{"compound": "Si-doped polar orthorhombic ZrO2 (Pca2₁) with Si on 6.25% of cation sites", "system": "Zr30Si2O64 SQS (one configuration), (001) film strained biaxially by -1%, collective polarization reversal with role reversal of polar and spacer layers", "method": "GGA-PBEsol", "remark": "the same calculation in r2SCAN+rVV10 missed its lab check; real films switch at far lower fields", "intrinsic coercive field from the path's steepest slope (forward) [MV/cm]": 7.2, "intrinsic coercive field from the path's steepest slope (backward) [MV/cm]": 7.9}
{"compound": "wurtzite AlN with 8.33% In on the cation sublattice", "system": "(0001) thin film, in-plane biaxial strain -1%, one Al44In4N48 quasirandom supercell, homogeneous ferroelectric switching along the path through the planar h-BN-like configuration", "method": "GGA-PBEsol", "remark": "the same calculation in r2SCAN+rVV10 missed its lab check; real films switch at far lower fields", "intrinsic coercive field from the path's steepest slope (forward) [MV/cm]": 40.6, "intrinsic coercive field from the path's steepest slope (backward) [MV/cm]": 40.6}
{"compound": "polar orthorhombic (Pca2_1) ZrO2, Si on 3.12% of cation sites, uncompensated O vacancies on 1.56% of O sites", "system": "unstressed, one Zr31SiO63 SQS, uniform polarization inversion, polar → tetragonal → reversed polar", "method": "LDA", "remark": "the same calculation in r2SCAN+rVV10 missed its lab check; real films switch at far lower fields", "intrinsic coercive field from the path's steepest slope (forward) [MV/cm]": 10.6, "intrinsic coercive field from the path's steepest slope (backward) [MV/cm]": 10.3}
{"compound": "V,N-codoped polar orthorhombic HfO2 (Pca2₁) with V on 3.12% of cation sites and N on 1.56% of anion sites", "system": "no applied stress, Hf31VO63N quasirandom supercell (one configuration), homogeneous reversal via polar-spacer layer interchange", "method": "r²SCAN", "remark": "the same calculation in r2SCAN+rVV10 missed its lab check; real films switch at far lower fields", "intrinsic coercive field from the path's steepest slope (forward) [MV/cm]": 16.4, "intrinsic coercive field from the path's steepest slope (backward) [MV/cm]": 16.7}
{"compound": "Ge-doped polar orthorhombic ZrO2 (Pca2₁) with Ge on 6.25% of cation sites", "system": "0 GPa, one Zr30Ge2O64 quasirandom supercell, spatially uniform +P to −P switching, cross-plane oxygen motion through Pbcm", "method": "r2SCAN+rVV10", "remark": "this method missed its lab check; real films switch at far lower fields", "intrinsic coercive field from the path's steepest slope (forward) [MV/cm]": 16.4, "intrinsic coercive field from the path's steepest slope (backward) [MV/cm]": 16.3}
{"compound": "ZrO2:Mg (Pca2₁, 3.12% cation-site substitution, 1.56% of O sites vacant for charge balance)", "system": "Zr31MgO63 SQS (one configuration), (111) film strained biaxially by +1%, collective polarization reversal with role reversal of polar and spacer layers", "method": "GGA-PBEsol", "remark": "the same calculation in r2SCAN+rVV10 missed its lab check; real films switch at far lower fields", "intrinsic coercive field from the path's steepest slope (forward) [MV/cm]": 8.1, "intrinsic coercive field from the path's steepest slope (backward) [MV/cm]": 6.8}
{"compound": "HfO2:Mg (Pca2₁, 3.12% cation-site substitution, 1.56% of O sites vacant for charge balance)", "system": "Hf31MgO63 SQS (one configuration), (001) film strained biaxially by +1%, collective polarization reversal with role reversal of polar and spacer layers", "method": "r²SCAN", "remark": "the same calculation in r2SCAN+rVV10 missed its lab check; real films switch at far lower fields", "intrinsic coercive field from the path's steepest slope (forward) [MV/cm]": 25.8, "intrinsic coercive field from the path's steepest slope (backward) [MV/cm]": 28.6}
{"compound": "Ga,Nb-codoped polar orthorhombic HfO2 (Pca2₁) with 12.5% Ga and 12.5% Nb on the cation sites", "system": "no applied stress, Hf24Ga4Nb4O64 quasirandom supercell (one configuration), homogeneous reversal via polar-spacer layer interchange", "method": "r²SCAN", "remark": "the same calculation in r2SCAN+rVV10 missed its lab check; real films switch at far lower fields", "intrinsic coercive field from the path's steepest slope (forward) [MV/cm]": 13.4, "intrinsic coercive field from the path's steepest slope (backward) [MV/cm]": 10.7}
{"compound": "Ti-doped polar orthorhombic Hf0.5Zr0.5O2 (Pca2₁) with Ti on 6.25% of cation sites", "system": "Hf15Zr15Ti2O64 SQS (one configuration), (001) film strained biaxially by 0%, collective polarization reversal with role reversal of polar and spacer layers", "method": "GGA-PBEsol", "remark": "the same calculation in r2SCAN+rVV10 missed its lab check; real films switch at far lower fields", "intrinsic coercive field from the path's steepest slope (forward) [MV/cm]": 13.0, "intrinsic coercive field from the path's steepest slope (backward) [MV/cm]": 12.5}
{"compound": "Hf0.5Zr0.5O2:Ca (Pca2₁, 3.12% cation-site substitution, 1.56% of O sites vacant for charge balance)", "system": "(111) layer under equibiaxial strain of -2%, one Zr16Hf15CaO63 special quasi-random cell, domain-wall-free switching through Pbcm with oxygen displaced across the cation layers", "method": "r²SCAN", "remark": "the same calculation in r2SCAN+rVV10 missed its lab check; real films switch at far lower fields", "intrinsic coercive field from the path's steepest slope (forward) [MV/cm]": 16.8, "intrinsic coercive field from the path's steepest slope (backward) [MV/cm]": 18.9}
{"compound": "polar orthorhombic (Pca21) ZrO2 with Ba on 3.12% of the cation sites and compensating vacancies on 1.56% of the O sites", "system": "(001) film at +2% biaxial strain, one quasi-random Zr31BaO63 cell, uniform polarization reversal with oxygen crossing the cation planes, through Pbcm", "method": "GGA-PBEsol", "remark": "the same calculation in r2SCAN+rVV10 missed its lab check; real films switch at far lower fields", "intrinsic coercive field from the path's steepest slope (forward) [MV/cm]": 14.3, "intrinsic coercive field from the path's steepest slope (backward) [MV/cm]": 14.3}
{"compound": "wz-Al0.67Sc0.33N with Ti and compensating vacancies on 12.5% and 4.17% of the cation lattice sites, respectively", "system": "zero stress, single Al24Sc16Ti6N48 SQS, homogeneous polarization switching via the nonpolar h-BN-like phase", "method": "r²SCAN", "remark": "the same calculation in r2SCAN+rVV10 missed its lab check; real films switch at far lower fields", "intrinsic coercive field from the path's steepest slope (forward) [MV/cm]": 5.5, "intrinsic coercive field from the path's steepest slope (backward) [MV/cm]": 4.7}
{"compound": "wurtzite Al0.67Sc0.33N with 2.08% Y on the cation sublattice", "system": "zero stress, single Al31Sc16YN48 SQS, homogeneous polarization switching via the nonpolar h-BN-like phase", "method": "LDA", "remark": "the same calculation in r2SCAN+rVV10 missed its lab check; real films switch at far lower fields", "intrinsic coercive field from the path's steepest slope (forward) [MV/cm]": 8.3, "intrinsic coercive field from the path's steepest slope (backward) [MV/cm]": 8.7}
{"compound": "polar orthorhombic (Pca21) HfO2 with Y on 6.25% of the cation sites, Sc on 6.25% of the cation sites and compensating vacancies on 3.12% of the O sites", "system": "stress-free, one quasi-random Hf28Y2Sc2O62 cell, uniform polarization reversal with oxygen crossing the cation planes, through Pbcm", "method": "GGA-PBEsol", "remark": "the same calculation in r2SCAN+rVV10 missed its lab check; real films switch at far lower fields", "intrinsic coercive field from the path's steepest slope (forward) [MV/cm]": 20.0, "intrinsic coercive field from the path's steepest slope (backward) [MV/cm]": 21.4}
{"compound": "Ga,Nb-codoped polar orthorhombic ZrO2 (Pca2₁) with 6.25% Ga and 6.25% Nb on the cation sites", "system": "0 GPa, one Zr28Ga2Nb2O64 quasirandom supercell, spatially uniform +P to −P switching, cross-plane oxygen motion through Pbcm", "method": "LDA", "remark": "the same calculation in r2SCAN+rVV10 missed its lab check; real films switch at far lower fields", "intrinsic coercive field from the path's steepest slope (forward) [MV/cm]": 13.3, "intrinsic coercive field from the path's steepest slope (backward) [MV/cm]": 11.8}
{"compound": "polar orthorhombic (Pca21) Hf0.5Zr0.5O2 with Ga on 3.12% of the cation sites and Ta on 3.12% of the cation sites", "system": "stress-free, one quasi-random Hf15Zr15GaTaO64 cell, uniform polarization reversal with the polar and spacer layers swapping roles", "method": "GGA-PBEsol", "remark": "the same calculation in r2SCAN+rVV10 missed its lab check; another path to the same state is lower; real films switch at far lower fields", "intrinsic coercive field from the path's steepest slope (forward) [MV/cm]": 13.6, "intrinsic coercive field from the path's steepest slope (backward) [MV/cm]": 13.8}